We ran AM05 on platinum at the palladium position (Pt_Pd) in Ca4PdAg (P4/mcc) (1 out of 4) and found that its D(E) averaged from about 0.4 eV below to about 0.4 eV above E_F is 0.667 states/eV per atom. When cobalt at the platinum position (Co_Pt) (12-fold site) in Sc2Pt3CuSi4 (P-4m2) (1 out of 12) is calculated with hybrid DFT (HSE06), the D(E) averaged from about 0.4 eV below to about 0.4 eV above E_F is 0.381 states/eV per atom.